| Compound | Space group | Case | Theory | low-frequency dielectric constant |
|---|---|---|---|---|
| ordered CsAcSe$_{0.5}$S$_{1.5}$ | No. 6 | +1.6% [100] uniaxial strain, lateral dimensions fixed | GGA-PBEsol | 12.8 |